Calculated properties

According to DFT (LDA), La3Al [Pm-3m] (remark: doubtful) has a mean Fermi velocity of 3.099 10⁵ m/s. At the DFT (r2SCAN) level, trigonal TiMoN$_{2}$ [P$\bar{3}$m1, No. 164] shows a mean Fermi velocity of 3.896 10⁵ m/s. At the DFT (LDA) level, L10 NiCu (under biaxial strain of -2.4% in the (001) plane, other dimensions fixed) shows a mean Fermi velocity of 3.336 10⁵ m/s, an energy relative to the unstrained cell of 19.14 meV/atom and a mean in-plane stress, positive in tension of -13.27 GPa. According to LAK, hexagonal TiS (titanium monosulfide) [P$\bar{6}$m2, No. 187] has a mean Fermi velocity of 2.465 10⁵ m/s. At the DFT (PBEsol) level, tetragonal MnFeNi$_{2}$ [P4/mmm, No. 123] (remark: not the ground state; doubtful) shows a mean Fermi velocity of 2.389 10⁵ m/s. According to DFT (PBE), CsCl-type ZrCu has a mean Fermi velocity of 3.044 10⁵ m/s, a spin polarisation near the Fermi level of -9.98 %, a shear modulus (Hill average) of 29.10 GPa, a Young's modulus (Hill average) of 81.02 GPa, an elastic constant C11 of 143.9 GPa and an elastic constant C12 of 115.6 GPa. Experiment gives ZrCu (amorphous) a shear modulus of 31.3 GPa and a Young's modulus of 85.3 GPa (293 K). At the PBE+D3(BJ) level, trigonal PtTe$_{2}$ (platinum ditelluride) [P$\bar{3}$m1, No. 164] (remark: doubtful) shows a mean Fermi velocity of 5.584 10⁵ m/s. According to DFT (PBEsol), tetragonal CuSiSb$_{2}$ [P4/mmm, No. 123] (remark: doubtful) has a mean Fermi velocity of 10.03 10⁵ m/s. At the revTPSS level, orthorhombic BiAlPAs [Pmm2, No. 25] shows a mean Fermi velocity of 5.674 10⁵ m/s. At the SCAN level, hexagonal BiI (bismuth monoiodide) [P6$_{3}$/mmc, No. 194] shows a mean Fermi velocity of 4.766 10⁵ m/s. At the DFT (r2SCAN) level, tetragonal CoFe (external pressure of 7.5 GPa) (remark: doubtful) shows a mean Fermi velocity of 5.736 10⁵ m/s. According to revPBE, tetragonal titanium hydride (remark: doubtful) has a mean Fermi velocity of 1.994 10⁵ m/s. According to DFT (LDA), orthorhombic Ru$_{3}$Ir [Pmm2, No. 25] (remark: doubtful) has a mean Fermi velocity of 5.414 10⁵ m/s. According to DFT (LDA), hexagonal NbN (niobium nitride) [P6$_{3}$/mmc, No. 194] (in the unit cell of ZrN) (remark: doubtful) has a mean Fermi velocity of 4.572 10⁵ m/s. At the vdW-DF-cx level, orthorhombic ordered TaSi$_{0.5}$Ge$_{0.5}$ [Pmmm, No. 47] (remark: doubtful) shows a mean Fermi velocity of 7.200 10⁵ m/s. At the DFT (PBE) level, LiRuCd2 [Fm-3m] shows a mean Fermi velocity of 4.324 10⁵ m/s. According to DFT (PBEsol), rock-salt silver fluoride has a mean Fermi velocity of 2.144 10⁵ m/s, an elastic constant C11 of 86.85 GPa, an elastic constant C12 of 72.14 GPa and an elastic constant C44 of -6.99 GPa. According to revPBE, MnCoPtNi [Pmmm] (remark: doubtful) has a mean Fermi velocity of 2.594 10⁵ m/s. According to r2SCAN+SOC, cubic YPb$_{3}$ [Pm$\bar{3}$m, No. 221] (remark: doubtful) has a mean Fermi velocity of 5.393 10⁵ m/s. At the DFT (LDA) level, tetragonal NiAgCo$_{2}$ [P4/mmm, No. 123] (remark: doubtful) shows a mean Fermi velocity of 2.344 10⁵ m/s. According to DFT (PBE), tetragonal NiCu$_{2}$Zn [P4/mmm, No. 123] (+1.5% uniaxial strain parallel to [001]) (remark: doubtful) has a mean Fermi velocity of 5.929 10⁵ m/s. According to DFT (PBEsol), rock-salt LaSb [Fm-3m] (+0.5% biaxial strain in the (001) plane) has a mean Fermi velocity of 5.962 10⁵ m/s, an energy relative to the unstrained cell of 0.813 meV/atom and a mean in-plane stress, positive in tension of 0.749 GPa. According to DFT (r2SCAN), tetragonal InBi (indium bismuthide) [P4/nmm, No. 129] (remark: doubtful) has a mean Fermi velocity of 6.996 10⁵ m/s. At the DFT (PBEsol) level, cubic LiRuZn$_{2}$ [Fm$\bar{3}$m, No. 225] (in the unit cell of ScRuZn$_{2}$) shows a mean Fermi velocity of 4.474 10⁵ m/s. According to WC, L12 TiPt$_{3}$ [Pm$\bar{3}$m, No. 221] ((110) biaxial strain, ε = -0.5%) has a mean Fermi velocity of 2.788 10⁵ m/s. According to DFT (PBEsol), L12 Au$_{3}$Ni (external pressure of 2 GPa) has a mean Fermi velocity of 4.828 10⁵ m/s. According to DFT (PBEsol), Heusler MnCo$_{2}$Sb [Fm$\bar{3}$m, No. 225] has a mean Fermi velocity of 3.526 10⁵ m/s, a shear modulus (Hill average) of 75.79 GPa, a Young's modulus (Hill average) of 199.2 GPa, an elastic constant C11 of 237.5 GPa, an elastic constant C12 of 149.8 GPa and an elastic constant C44 of 109.3 GPa. According to DFT (PBEsol), AuIn [Fm-3m] (remark: doubtful) has a mean Fermi velocity of 13.04 10⁵ m/s. According to DFT (LDA), orthorhombic TaSiCSn [Pmm2, No. 25] (external pressure of 20 GPa) (remark: doubtful) has a mean Fermi velocity of 4.647 10⁵ m/s. According to DFT (LDA), cubic PdCd$_{3}$ [Pm$\bar{3}$m, No. 221] (in the unit cell of PdAu$_{3}$) has a mean Fermi velocity of 12.44 10⁵ m/s. At the LAK level, tetragonal Cr$_{2}$MnFe [P4/mmm, No. 123] (remark: doubtful) shows a mean Fermi velocity of 2.291 10⁵ m/s. According to DFT (PBEsol), hexagonal Ru$_{2}$CoNi [P$\bar{6}$m2, No. 187] has a mean Fermi velocity of 3.398 10⁵ m/s, a largest spin moment on one atom of 0.923 μB, a Drude plasma energy (mean over directions) of 6.308 eV, a Drude plasma energy (in the basal plane) of 7.035 eV, a Drude plasma energy (along c) of 4.516 eV and a resistivity times mean free path, ρλ (mean over directions) of 6.030 10⁻¹⁶ Ω m².